Calculated properties

Q: What does HSE06 hybrid DFT give for Li8ZrO6 (lithium zirconium oxide) in R-3, No. 148?
A: The magnetization M is 0.00 Bohr magnetons per atom.

Task: estimate the r2SCAN meta-GGA result for ZrNb3C4 (zirconium niobium carbide) in P-3m1, No. 164.
Answer: magnetization M 0.00 Bohr magnetons per atom